DFT results

product complex of the gas-phase ligand exchange Ti(N(CH3)2)2Cl2 + Zn(C2H5)2 → Ti(N(CH3)2)2(C2H5)Cl + Zn(C2H5)Cl, singlet by r²SCAN-D4//ωB97X-D3(BJ) (remark: not checked against measurements) → enthalpy at 298 K relative to the separated reactants -44.0 kJ/mol